Simulation summary

1. SnZnAg2TeS3 (Cm, monoclinic): r²SCAN+rVV10 and r²SCAN largest longitudinal e 0.25 C/m², largest longitudinal d 5.8 pC/N, largest shear d 10.7 pC/N, size of hydrostatic d 0.8 pC/N, largest longitudinal g 58.3 mV m/N, largest thickness coupling k2 0.7 %
2. SnK2O2 (P212121, orthorhombic): r2SCAN meta-GGA largest longitudinal e 0.09 C/m², largest longitudinal d 3.1 pC/N, largest shear d 7.9 pC/N, size of hydrostatic d 0.0 pC/N, largest longitudinal g 41.0 mV m/N, largest thickness coupling k2 0.2 %
3. Bi6ZrO16P2 (C2, monoclinic): r2SCAN meta-GGA largest longitudinal e 1.73 C/m², size of hydrostatic d 15.3 pC/N, largest thickness coupling k2 6.5 %, largest clamped film e31f 1.18 C/m²
4. HgZnS2 (Pmc21): r2SCAN meta-GGA largest longitudinal e 0.46 C/m², largest longitudinal d 7.2 pC/N, largest shear d 14.2 pC/N, size of hydrostatic d 1.7 pC/N, largest longitudinal g 54.4 mV m/N, largest thickness coupling k2 1.4 %
5. Na3AsS3 (P213): r2SCAN meta-GGA largest longitudinal e 0.11 C/m², largest longitudinal d 3.6 pC/N, largest shear d 6.2 pC/N, size of hydrostatic d 0.0 pC/N, largest longitudinal g 40.5 mV m/N, largest thickness coupling k2 0.3 %
6. Sr3Ga3Ge2NbO14 (P321, trigonal): r2SCAN meta-GGA largest longitudinal e 0.36 C/m², largest longitudinal d 4.5 pC/N, largest shear d 9.1 pC/N, size of hydrostatic d 0.0 pC/N, largest longitudinal g 41.5 mV m/N, largest thickness coupling k2 0.8 %
7. AlInS3 (Cmc21, orthorhombic): r²SCAN+rVV10 and r²SCAN largest longitudinal e 0.72 C/m², largest longitudinal d 10.4 pC/N, largest shear d 21.7 pC/N, size of hydrostatic d 4.3 pC/N, largest longitudinal g 87.7 mV m/N, largest thickness coupling k2 3.8 %
8. ordered Sn0.2Ge0.8Te0.8Se0.2 (R3m, rhombohedral): r²SCAN+rVV10 and r²SCAN largest longitudinal e 2.92 C/m², largest longitudinal d 83.8 pC/N, largest shear d 161 pC/N, size of hydrostatic d 40.9 pC/N, largest longitudinal g 134 mV m/N, largest thickness coupling k2 23.4 %
9. LiGeBO4 (I-4, tetragonal): r2SCAN meta-GGA largest longitudinal e 0.47 C/m², largest longitudinal d 3.2 pC/N, largest shear d 9.4 pC/N, size of hydrostatic d 0.0 pC/N, largest longitudinal g 54.8 mV m/N, largest thickness coupling k2 1.9 %
10. AlGaZnTe3Se (P1, triclinic): r²SCAN+rVV10 and r²SCAN largest longitudinal e 0.10 C/m², largest longitudinal d 1.5 pC/N, largest shear d 3.0 pC/N, size of hydrostatic d 0.4 pC/N, largest longitudinal g 16.8 mV m/N, largest thickness coupling k2 0.1 %
11. InFeZn3O6 (R3m, rhombohedral): r²SCAN+U and HSE06 largest longitudinal e 0.40 C/m², largest longitudinal d 2.4 pC/N, largest shear d 3.6 pC/N, size of hydrostatic d 0.6 pC/N, largest longitudinal g 21.8 mV m/N, largest thickness coupling k2 0.6 %
12. neodymium triformate (R3m, rhombohedral): r2SCAN meta-GGA largest longitudinal e 0.36 C/m², largest longitudinal d 5.7 pC/N, largest shear d 11.0 pC/N, size of hydrostatic d 2.4 pC/N, largest longitudinal g 89.3 mV m/N, largest thickness coupling k2 2.0 %